Calculated properties

DFT-r2SCAN run on W2InCuO8 in No. 15 finished: formation energy = -2.01 eV per atom
SevenNet-0 (machine-learned potential) run on NiAuSn8 in C222 finished: formation energy = -0.13 eV per atom
DFT-r2SCAN run on WNb3O8 in No. 12 finished: formation energy = -2.55 eV per atom
DFT (LDA) run on VNb5N6 in No. 174 finished: formation energy = -1.52 eV per atom
optB88-vdW run on GaAs (remark: doubtful: it includes the strain energy of another functional's geometry) finished: formation energy = -0.33 eV per atom; vs measured: formation enthalpy = -17 kcal/mol (298 K)
PET-OMAD-S (machine-learned potential) run on Ta5Sb3As in No. 8 finished: formation energy = -0.29 eV per atom
PBE+D3(BJ) run on Pd4TiTe6Se4 in No. 156 finished: formation energy = -0.37 eV per atom
DFT-r2SCAN run on orthorhombic GeSe (remark: doubtful: it includes the strain energy of another functional's geometry) finished: formation energy = -0.19 eV per atom; vs measured: formation enthalpy = -50.3 kJ/mol (298.15 K, fluorine combustion calorimetry)
r2SCAN+D3(BJ) run on BiSb3Se3Te3 in No. 8 finished: formation energy = -0.23 eV per atom
r2SCAN+rVV10 run on TiOBr in Pmmn finished: formation energy = -2.50 eV per atom
DFT-PBEsol run on Li4H3O3Cl in No. 11 finished: formation energy = -1.70 eV per atom
DFT-PBEsol run on C49 ZrSi2 finished: formation energy = -0.76 eV per atom; vs measured: formation enthalpy = -159 kJ/mol (C49, 298 K)
SevenNet-l3i5+D3(BJ) (machine-learned potential) run on Bi2MnSe2Te2 in No. 166, freestanding sheet, 1-layer-thick film finished: formation energy = -0.28 eV per atom
rev-vdW-DF2 run on BiSb3Te6 in Cm (remark: doubtful: it includes the strain energy of another functional's geometry) finished: formation energy = -0.09 eV per atom
rSCAN run on AlGa5P6 in No. 8 (remark: doubtful: it includes the strain energy of another functional's geometry) finished: formation energy = -0.56 eV per atom
SevenNet-l3i5 (machine-learned potential) run on Bi3SbO2S4, sheet finished: formation energy = -0.62 eV per atom
WC run on Ta2ScYO8 in No. 3 (remark: doubtful: it includes the strain energy of another functional's geometry) finished: formation energy = -3.39 eV per atom
MACE-MPA-0 (machine-learned potential) run on TiNbCN in No. 119 finished: formation energy = -1.10 eV per atom
PET-MAD-S 1.6 (machine-learned potential) run on Ta6C2N in No. 149 finished: formation energy = -0.82 eV per atom
DFT-PBE run on Al5As2Sb3 in I-4m2 (remark: doubtful: it includes the strain energy of another functional's geometry) finished: formation energy = -0.27 eV per atom
DFT-r2SCAN run on rutile-type SiO2 (remark: doubtful: it includes the strain energy of another functional's geometry) finished: formation energy = -2.80 eV per atom; vs measured: formation enthalpy = -874.4 kJ/mol, or -3.0207 eV/atom (stishovite, 298 K)
MACE-MPA-0+D3(BJ) (machine-learned potential) run on Ge2N2O in No. 36 finished: formation energy = -0.69 eV per atom
DFT-PBE run on Ge3Si3N8 in P-6 finished: formation energy = -0.52 eV per atom
PBE+D3(BJ) run on BiSb5Te9 in No. 8, freestanding sheet, 1-layer-thick film finished: formation energy = -0.05 eV per atom
DFT-PBE run on MoTaN2 in No. 164 (remark: doubtful: it includes the strain energy of another functional's geometry) finished: formation energy = -0.67 eV per atom
SevenNet-l3i5 (machine-learned potential) run on shandite Sn2Co3S2 finished: formation energy = -0.38 eV per atom
rSCAN run on Pt2Pd4La9 in No. 1 (remark: doubtful: it includes the strain energy of another functional's geometry) finished: formation energy = -0.81 eV per atom
DFT-PBE run on Nb2Se3 in No. 11 finished: formation energy = -0.87 eV per atom
PBEsol+D3 run on AlB3Sb4 in P-43m (remark: doubtful: it includes the strain energy of another functional's geometry) finished: formation energy = 0.41 eV per atom
MACE-MPA-0 (machine-learned potential) run on Al2GaScO6 in No. 146 finished: formation energy = -2.96 eV per atom
PBE+D3 run on ordered In0.5Ga0.5S in No. 186 (remark: doubtful: it includes the strain energy of another functional's geometry) finished: formation energy = -0.63 eV per atom
DFT-PBE run on GaIn2Sc3N6 in No. 12 (remark: doubtful: it includes the strain energy of another functional's geometry) finished: formation energy = -0.79 eV per atom